Simulation summary

With r2SCAN molecular dynamics, we obtain for the recoil ejection of AlF2 from the surface of AlN(0001) with an F to top-Al ratio of 3:4 (AlF2 (bridging ligands included) given a 18.94 eV kick normal to and out of the surface, 3 Al-N and 2 F-Al bonds to the surface, Al lying 1.69 Å below the top atom, 1.00 nm² lateral cell, 0 K, one MD run) a normal kinetic energy of AlF2 at 78.32 fs of 2.05 eV and a normal kinetic energy of AlF2 at 100.63 fs of 1.49 eV.

Calculations on an N atom (bonded to 2 H and C, and to Mo of the surface; donating an H bond to O) of intact adsorbed (3-aminopropyl)triethoxysilane on adsorbate-free Mo (110) facet (adsorption density 0.65 nm⁻²) with r2SCAN ΔSCF on r2SCAN+rVV10 geometries (remark: not checked against measurements) yield a core-level N 1s binding-energy shift (relative to N bonded to 2 H and C in gaseous APTES, after adding the adsorbate-free surface's work function) of 0.22 eV, an initial-state part of the N 1s shift (relative to N bonded to 2 H and C in gaseous APTES, after adding the adsorbate-free surface's work function) of 3.04 eV and a final-state (screening) part of the N 1s shift (relative to N bonded to 2 H and C in gaseous APTES, after adding the adsorbate-free surface's work function) of -2.82 eV.

With r2SCAN meta-GGA, we obtain for an In atom (with a share of the trapped electrons; neighbours O at 2.07, 2.15, 2.31 and 2.58 Å; nearest metal In at 2.67 Å; 2.65 Å from the defect) at interstitial H (charge -1; as a hydroxyl; nearest metals In at 2.6 Å, Zn at 2.6 Å, In at 2.6 Å, In at 2.9 Å and Zn at 2.9 Å) in amorphous indium zinc oxide with an atomic In:Zn ratio of 1:1 (remark: a learned potential made the glass; metals trap two of the electrons, and in HSE06 such forms are almost never as stable as charge +1; includes a lasting rearrangement of the glass) a number of s electrons gained within the atom's sphere on introducing the defect of 0.17.

Calculations on an In atom (neighbours O at 2.10, 2.18, 2.23, 2.27 and 2.37 Å; H at 1.74 Å; nearest metal Zn at 3.14 Å; 1.74 Å from the defect) at interstitial H (charge -1; as H on metal; nearest metals In at 1.7 Å, In at 1.8 Å, In at 2.7 Å, Zn at 3.4 Å and Zn at 3.6 Å) in amorphous indium zinc oxide with an atomic In:Zn ratio of 5:1 with r2SCAN meta-GGA (remark: such values missed their lab check, which had only other elements; a learned potential made the glass; usually not the lowest form at this charge) yield a ¹¹⁵In NMR quadrupolar coupling parameter C_Q of -317 MHz and an asymmetry η_Q of the quadrupole coupling tensor of 0.62.

With r2SCAN+rVV10, we obtain for lanthanum-doped HfO2 in the polar Pca2_1 phase, La on 6.25% of cation sites with compensating V_O on 1.56% of O sites (biaxially strained (+3%) (111) film, single Hf30La2O63 SQS, coherent polarization reversal, O-crossing path through Pbcm (cation planes traversed)) a mean anion shift relative to the cation sublattice of 0.798 angstrom and an anion effective charge Z_eff averaged over its displacement of -2.05 e.

With r2SCAN meta-GGA, we obtain for an O atom (bonded to 2 In and 1 Ga; 3.91 Å from the defect) at interstitial H (charge +1; as a hydroxyl; nearest metals In at 2.4 Å, In at 2.6 Å, In at 2.6 Å, In at 2.8 Å and In at 2.9 Å) in amorphous indium gallium oxide with an atomic In:Ga ratio of 3:1 (remark: not checked against measurements; a learned potential made the glass; without the cell's charged background, about 0.2 eV higher per unit of positive charge; with the core hole its sign may differ) an initial-state O 1s binding energy relative to the average for oxygen in the defect-free film of -0.17 eV and a defect-induced initial-state shift in the O 1s binding energy of the same atom of 0.10 eV.

Calculations on intact adsorbed CF3COOH on clean monoclinic ZrO2(-111) slab (adsorption density 0.75 nm⁻²) with r2SCAN on r2SCAN+rVV10 geometries (remark: at best metastable, as a reacted form is lower; a bond of the surface opens) yield an E_vac(with adsorbate) − E_vac(without adsorbate) of 0.47 eV.

Calculations on an O atom (bonded to 2 Ga and 1 Zn; 3.86 Å from the defect) at an O vacancy holding one H (charge -1; as H on metal; the missing O was bonded to 3 Ga; nearest metals Ga at 1.8 Å, Ga at 1.8 Å, Ga at 1.9 Å, Zn at 3.6 Å and Ga at 3.6 Å) in amorphous Ga-Zn oxide (Ga:Zn = 5:1) with HSE06 on r2SCAN geometries (remark: such values missed their lab check; a learned potential made the glass; metals trap two of the electrons; the sign means little, as η is near 1) yield a ¹⁷O C_Q of 5.22 MHz.

Calculations on a pair made of a Nb atom occupying a Hf lattice site and a N interstitial defect in monoclinic HfO2 (space group No. 14) (charge +2, atom: O with 1 N at 1.44 Å, 2 Hf at 2.16 to 2.41 Å and 1 Nb at 2.19 Å, 1.4 Å from the defect) with r2SCAN meta-GGA yield a ground-state partial charge on oxygen from Bader analysis of -0.89 e and a change in O Bader charge relative to the perfect crystal of 0.40 e.

With r2SCAN ΔSCF, we obtain for an O atom (neighbours In at 2.20 Å (which has 6 O), In at 2.25 Å (6 O), In at 2.34 Å (6 O), In at 2.44 Å (4 O); 3.35 Å from the defect) at an O vacancy holding one H (charge -1; as H on metal; the missing O was bonded to 4 In; nearest metals In at 2.2 Å, In at 2.3 Å, In at 2.5 Å, In at 2.6 Å and Ga at 3.5 Å) in amorphous mixed oxide of indium, gallium and zinc in the atomic proportions 3:1:1 (remark: not checked against measurements; a learned potential made the glass; it may ionize in a larger cell; metals trap two of the electrons, and in HSE06 such forms are almost never as stable as charge +1; without the cell's charged background, about 0.2 eV higher per unit of positive charge) an O 1s core-level shift (CLS) from the mean O binding energy in the pristine film of -1.10 eV.

With r2SCAN meta-GGA, we obtain for an ordered alloy formed by replacing 1 out of every 16 Cu atoms with Zr in Cu (space group No. 225) (Cu15Zr, no net charge, symmetry Fmmm, stretched along [110], other stresses zero) a lateral strain normal to both the tensile axis and [001] at 1% elongation of 0.3 %, a lateral strain normal to both the tensile axis and [001] at 2.5% elongation of 0.6 %, a lateral strain normal to both the tensile axis and [001] at 3.8% elongation of 0.9 %, a lateral strain normal to both the tensile axis and [001] at 4.4% elongation of 1.1 %, a lateral strain normal to both the tensile axis and [001] at 5% elongation of 1.3 % and a lateral strain normal to both the tensile axis and [001] at 6.2% elongation of 1.8 %.

Calculations on hexagonal AlN (P63mc) with Si substituting for 2.78% of the Al atoms (1.3×10²¹ cm⁻³) (q = 0 dopants in a periodic supercell, undoped-host r2SCAN lattice parameters, site symmetry C_s, scalar-relativistic) with r2SCAN meta-GGA (remark: not checked against measurements; another form is close in energy, and other methods may prefer it; one dopant per cell can't show mixed charge states) yield a free carriers per dopant in the host bands of 0.00.

Calculations on an O atom (bonded to 4 Hf at 2.14 to 2.25 Å; 3.6 Å from the defect's centre; 4.2 Å into the monoclinic HfO2(010) from the electrode's outer plane) at F on O's site (2.4 Å into the monoclinic HfO2(010) from the electrode's outer plane) in a stack of monoclinic HfO2(010) with platinum(111) top and bottom electrodes with PBEsol ΔSCF on r2SCAN geometries (remark: atoms' shifts narrowly missed their lab check; one small model of the interface; the shift's zero is unsure by a few tenths of an eV) yield an O 1s XPS chemical shift relative to the average binding energy 3–5.5 Å from the metal electrode in defect-free monoclinic HfO2(010) of 0.17 eV, an O 1s binding energy shift due to initial-state effects, taking as reference the mean line 3 to 5.5 Å from the metal in the defect-free monoclinic HfO2(010) film of 0.15 eV and a core-hole screening contribution to the O 1s BE shift, referenced to the average over sites 3–5.5 Å from the metal in defect-free m-HfO2(010) of 0.02 eV.

With DD-PBE0 on HSE06 geometries, we obtain for a W atom occupying a Ga lattice site in monoclinic Ga2O3 (charge 0, spin 3/2, on the Ga site with 6 O at a mean 2.00 Å, about Cs symmetry, nucleus: Ga with 4 O at 1.83 to 1.86 Å, 3.36 Å from the atom with the most spin, mean of 2 alike) a ⁶⁹Ga quadrupole coupling constant of 14.6 MHz and a net spin within the atom's Voronoi cell of 0.006 electrons.

With r2SCAN meta-GGA, we obtain for an O atom (bonded to 1 In, 1 Ga and 2 Zn; 3.89 Å from the defect) at an O vacancy holding two H (charge 0; as two H on metals; the missing O was bonded to 3 In and 1 Zn; nearest metals In at 2.0 Å, Zn at 2.3 Å, In at 2.5 Å, In at 2.5 Å and Zn at 2.6 Å) in amorphous mixed oxide of indium, gallium and zinc in the atomic proportions 2:1:3 (remark: such values missed their lab check; a learned potential made the glass) a ¹⁷O C_Q of 2.50 MHz and an asymmetry η_Q of the quadrupole coupling tensor of 0.22.

With ωB97M-V//ωB97X-D3(BJ), we obtain for the gas-phase dissociative ionization e⁻ + SbCl2(OiPr) → SbCl2 + OiPr⁺ (rearranged) + 2 e⁻ (remark: not checked against measurements) a 0 K thermochemical threshold energy of 8.73 eV.